4H-SiC (P6$_3$mc), O at the C position next to Ga at the Si position (O$_{\mathrm{C}}$–Ga$_{\mathrm{Si}}$), 4H polytype, charge 0, spin 1/2, on the hexagonal site of Si and the quasi-cubic site of C, about C1 symmetry, nucleus: Si with 4 C at 1.84 to 1.89 Å, 3.15 Å from the atom with the most spin / HSE06 / net spin on the atom (in its Voronoi cell) 0.018 electrons / net s spin on the atom (in its PAW sphere) 0.008 electrons / net p spin on the atom (in its PAW sphere) 0.005 electrons / net d spin on the atom (in its PAW sphere) 0.001 electrons
a-In–Ga–Zn–O with cation ratio In:Ga:Zn = 5:1:6, O atom (bonded to 1 In and 2 Zn; 3.06 Å from the defect) at an O vacancy with one H 2.7 Å away (charge -1; as H on metal; the missing O was bonded to 1 In, 1 Ga and 1 Zn; the metals nearest to the vacant site are Ga at 1.6 Å, Zn at 1.7 Å, In at 2.3 Å, Zn at 3.2 Å and Zn at 3.7 Å) / LAK on r²SCAN geometries (remark: such values missed their lab check; a learned potential made the glass; it may ionize in a larger cell; metals trap two of the electrons, and in HSE06 such forms are almost never as stable as charge +1) / quadrupole coupling C_Q of ¹⁷O -2.47 MHz
hydroxylated anatase TiO$_2$(001) surface (4.7 terminal OH/nm²), O atom (bonded to C and Hf, and to Ti of the surface; one of 3 alike) of intact adsorbed Hf(OMe)4, coverage 0.78 per nm² / HSE06 ΔSCF on r²SCAN+rVV10 geometries (remark: its lab check passed, but had no case like this; the real surface's full reconstruction is left out) / core-level O 1s binding energy (from the vacuum level of the adsorbate-free surface, calibrated to one measured line) 537.28 eV / core-level O 1s binding-energy shift (relative to the substrate's own line) 1.52 eV
conversion of adsorbed (CH3)2NNH2 to adsorbed CH3N(CH2)NH2 plus adsorbed hydrogen on Ru(0001) covered beforehand by 1.3 DMBD per nm², 1.59 nm² cell, dmbd: 2,3-dimethylbutadiene / RPBE//rev-vdW-DF2 (remark: any barrier to entering the layer is left out) / energy of the transition state relative to the gas-phase reactant 0.66 eV